Calculations on tetragonal TiNbRu$_4$Al$_2$ (P4/mmm, No. 123) (superlattice, 2/2 stacking) with revPBE yield a calculated VBM–CBM gap of 0.00 eV.
Calculations on monoclinic HfTiZr$_2$N$_4$ (Cm, No. 8) (superlattice, 1/1 stacking) with PBEsol yield a calculated VBM–CBM gap of 0.00 eV.